Simulation summary

Crystal  Symmetry  Theory  Remark  Mixing enthalpy with respect to P4/mmm ScGaN2 and P4/mmm ScInN2 [meV atom⁻¹]
monoclinic Sc3InGa2N6  C2/m  PBE  doubtful: the cell and its end members may not have kept one structure  1.151